DFT results

[r2SCAN+D3(BJ)] C16H4F6P2S2 (space group P-1): average volume per atom = 12.3 Å^3/atom
[rev-vdW-DF2] InGa3Se4 (space group R3m): electron effective mass m* = 0.07 mₑ
[BEEF-vdW] RbZnP (space group P-6m2): θ_D from the mean sound velocity = 276.4 K
[WC] rhombohedral perovskite KNbO3, biaxial ε_∥ = -4.5%, (11-20) plane: electron effective mass m* = 0.40 mₑ
[DFT (PBEsol)] LaAu2Si2 (space group P4/nmm): density = 10.17 g/cm3, mean NN distance = 2.656 Å, cell parameter a = 4.391 Å, c-axis lattice parameter = 9.973 Å, average of the 18 shortest interatomic distances from the La site = 3.378 Å
[SevenNet-l3i5 (machine-learned potential)] Ta5Mn (space group Cmmm): average volume per atom = 17.2 Å^3/atom
[DFT (r2SCAN)] In4AlP3Sb2 (space group Imm2): average volume per atom = 28.1 Å^3/atom
[hybrid DFT (HSE06)] Sc4BiSe3 (space group I4/mmm): incompressibility = 81 GPa
[hybrid DFT (HSE06)] Li2HgGeS3Se (space group Cm): theoretical E_g = 2.51 eV
[hybrid DFT (HSE06)] In2Zn2O5 (space group P-3m1), using the Sc2Zn2O5 cell parameters: theoretical E_g = 2.54 eV; vs lab value: In2Zn2O5 (phase not stated): band gap 2.9 eV (3.6e+20 carriers per cm³)
[hybrid DFT (HSE06)] BaTaAs2 (space group P63/mmc): theoretical E_g = 0.00 eV
[PET-MAD-S 1.6 (machine-learned potential)] GaAl4P4As (space group R3m): average volume per atom = 20.9 Å^3/atom
[hybrid DFT (HSE06)] Sn6H18F2N2Pd (space group C2/m), pressurized to 6 GPa: theoretical E_g = 2.36 eV
[DFT (PBEsol)] CuV2Se4 (space group C2/m): D(E) averaged from about 0.2 eV below to about 0.2 eV above E_F = 0.714 states/eV per atom
[SevenNet-0 (machine-learned potential)] MnCoPtAu6 (space group Cm): average volume per atom = 16.7 Å^3/atom
[DFT (r2SCAN)] Cs2YbBrCl3 (space group Cmme): electron effective mass m* = 0.43 mₑ
[r2SCAN+D3(BJ)] C6H4Se4 (space group P21/c): ΔH_f = 0.30 eV per atom
[DFT (PBEsol)] Cu2SnSiP4 (space group I-4): D(E) averaged from about 0.2 eV below to about 0.2 eV above E_F = 0.484 states/eV per atom
[hybrid DFT (HSE06)] RhCo3Ni2Al6 (space group I4/mmm): total magnetic moment per atom = 0.33 μB/atom
[LAK] rutile NiF2: total magnetic moment per atom = 0.00 μB/atom
[PBEsol+SOC] Ru2Ni2Cu2AlGa (space group P4mm): theoretical E_g = 0.00 eV
[SOGGA] TiAl3-type Pd3In (space group I4/mmm), +3.6% shear strain between [100] and [001]: theoretical E_g = 0.00 eV
[hybrid DFT (HSE06)] In2GaAs3 (space group C2/m), biaxial ε_∥ = -1%, (001) plane: theoretical E_g = 0.00 eV
[DFT (PBEsol)] CoAu5 (space group C2/m): ΔH_f = 0.13 eV per atom